DFT results

Task: estimate the PBEsol+D3 result for monoclinic Ge2H2Cl4 in P2_1/c, no. 14 (remark: doubtful).
Answer: electron effective mass m* 1.64 m₀